PBEsol+D3 predicts that Ba2In3GaO8 in R-3m, No. 166 (remark: doubtful: it includes the strain energy of another functional's geometry) has a formation energy referenced to the Fd-3m phases of BaIn2O4 and BaGa2O4 of -0.222 meV atom⁻¹.